DFT results

When Be2WO4N3F2 in #36 is calculated with r2SCAN+rVV10, the crystal density is 3.52 g/cm³ and the E_coh per atom is 5.77 eV/atom.
We ran HSE06 hybrid DFT on In2Se2S in I41/amd and found that its calculated energy gap is 1.4 eV.
When Ti5Pt2Cu3In3Sn2 in #8 is calculated with r2SCAN meta-GGA, the crystal density is 8.26 g/cm³, the signed distance to the hull of all other phases (positive above) is 62 meV per atom and the E_coh per atom is 4.45 eV/atom.
When CuNiW4O11Te2 in #119 is calculated with r2SCAN meta-GGA, the crystal density is 7.11 g/cm³, the signed distance to the hull of all other phases (positive above) is 62 meV per atom, the E_coh per atom is 5.80 eV/atom and the total density of states (TDOS) at EF is 0.25 per eV per atom.
We ran r2SCAN+rVV10 on CsBiO2 in #57 and found that its total magnetic moment per atom is 0.0 μ_B/atom.
When Ca6C9H9I2Br10 in #147 is calculated with r2SCAN meta-GGA, the total magnetic moment per atom is 0.0 μ_B/atom.
We ran r2SCAN meta-GGA on Li8NbO6 in #2 and found that its elongation ratio of the Wulff shape is 1.18, its degree of flatness of the equilibrium particle shape is 1.6, its largest {hkl} Wulff area fraction is 42 % and its Wulff-shape surface energy Σγ_hkl A_hkl/ΣA_hkl is 0.70 J m⁻².
We ran r2SCAN+U on LuBi3O6 in #2 and found that its B0 is 36 GPa.